DFT results

When LiInTe₂ (space group P-3m1, No. 164) (-1.5% strain applied along the [11-20] axis) is calculated with LDA, the lowest optical phonon at the zone centre (negative if imaginary) is 89.38 cm⁻¹.

When Nb₂Ti₂GeSi (space group P4mm, No. 99) is calculated with r2SCAN, the lowest optical phonon at the zone centre (negative if imaginary) is 104.1 cm⁻¹.